Calculated properties

Formula, Space group, System, Functional, Remark, Result
HfZrO4, Pc, "Y on Zr's site next to interstitial H, polar orthorhombic phase, Hf and Zr in alternate (001) planes, charge -1, spin 1/2, about C1 symmetry, nucleus: H with 1 O at 1.01 Å, 2 Hf at 2.40 to 2.41 Å, 1 Zr at 2.50 Å and 1 Y at 2.69 Å, part of the defect, 2.5 Å from the atom with the most spin", PBEsol on HSE06 geometries, this charge is never the stable one, isotropic component of the ¹H hyperfine tensor 26.3 MHz; ¹H anisotropic hyperfine constant b (A∥ = a + 2b) 15.6 MHz; Voronoi atomic spin population ρ 0.185 electrons
cubic Y2O3, -, "Ge incorporated on the Y sublattice complexed with the H interstitial (Ge_Y–H_i), charge +1, spin 1/2, on the Y site with 6 O at a mean 2.28 Å, about C1 symmetry, nucleus: H with 1 O at 0.98 Å and 2 Y at 2.58 to 2.73 Å, part of the defect, 2.11 Å from the atom with the most spin", DD-PBE0 on HSE06 geometries, this charge is never the stable one, isotropic component of the ¹H hyperfine tensor -22.7 MHz; ¹H anisotropic hyperfine constant b (A∥ = a + 2b) 24.4 MHz; Voronoi atomic spin population ρ 0.161 electrons
zinc-blende InP, F-43m, "Si on In's site next to interstitial H, charge +1, spin 1/2, about C3v symmetry, nucleus: H with 1 P at 1.58 Å and 1 Si at 1.75 Å, part of the defect, 1.58 Å from the atom with the most spin", PBEsol on HSE06 geometries, this charge is never the stable one, isotropic component of the ¹H hyperfine tensor -30.8 MHz; ¹H anisotropic hyperfine constant b (A∥ = a + 2b) 22.0 MHz; Voronoi atomic spin population ρ 0.141 electrons
α-Al2O3, R-3c, "Ga on Al's site next to interstitial H, charge 0, spin 1/2, about C3 symmetry, nucleus: H with 1 Ga at 1.86 Å, 1 Al at 1.96 Å and 6 O at 2.02 to 2.07 Å, part of the defect and with the most spin", r2SCAN on HSE06 geometries, this charge is never the stable one, isotropic component of the ¹H hyperfine tensor 1403 MHz; ¹H anisotropic hyperfine constant b (A∥ = a + 2b) 8.20 MHz; Voronoi atomic spin population ρ 0.632 electrons
anatase TiO2, I41/amd, "Al on Ti's site next to interstitial H, charge +1, spin 1/2, about Cs symmetry, nucleus: H with 1 O at 0.98 Å, part of the defect, 3.83 Å from the atom with the most spin", PBEsol on HSE06 geometries, "a lower, rearranged state exists", isotropic component of the ¹H hyperfine tensor -0.40 MHz; ¹H anisotropic hyperfine constant b (A∥ = a + 2b) 1.01 MHz; Voronoi atomic spin population ρ 0.000 electrons
4H-SiC, -, "Ga incorporated on the Si sublattice complexed with the H interstitial (Ga_Si–H_i), 4H polytype, charge -1, spin 1/2, on the quasi-cubic site of Si, about Cs symmetry, nucleus: H with 3 Si at 1.95 to 2.00 Å and 3 C at 2.07 to 2.11 Å, part of the defect and with the most spin", HSE06, this charge is never the stable one, isotropic component of the ¹H hyperfine tensor 1047 MHz; ¹H anisotropic hyperfine constant b (A∥ = a + 2b) 0.68 MHz; Voronoi atomic spin population ρ 0.485 electrons; spin-up minus spin-down s occupation in the atom's PAW sphere 0.273 electrons; PAW-sphere p spin population of the atom 0.002 electrons
m-ZrO2, -, "Al incorporated on the Zr sublattice complexed with the H interstitial (Al_Zr–H_i), charge -1, spin 1/2, about C1 symmetry, nucleus: H with 1 O at 0.97 Å, part of the defect, 2.6 Å from the atom with the most spin", r2SCAN on HSE06 geometries, this charge is never the stable one, isotropic component of the ¹H hyperfine tensor 3.09 MHz; ¹H anisotropic hyperfine constant b (A∥ = a + 2b) 1.90 MHz; Voronoi atomic spin population ρ 0.007 electrons
wurtzite AlN, P6_3mc, "Sc incorporated on the Al sublattice complexed with the H interstitial (Sc_Al–H_i), charge 0, spin 1/2, about Cs symmetry, nucleus: H with 2 Al at 2.01 Å, 1 Sc at 2.03 Å and 3 N at 2.09 to 2.15 Å, part of the defect and with the most spin", r2SCAN on HSE06 geometries, this charge is never the stable one, isotropic component of the ¹H hyperfine tensor 1088 MHz; ¹H anisotropic hyperfine constant b (A∥ = a + 2b) 2.25 MHz; Voronoi atomic spin population ρ 0.505 electrons